According to BEEF-vdW, FeCo4Ni8 (C2/m, #12) (at 8 GPa) has a total magnetic moment per atom of 1.1 μB/atom. At the TASK level, PdFe5B2 (Immm) (spins ferromagnetic) shows a total magnetic moment per atom of 1.5 μB/atom.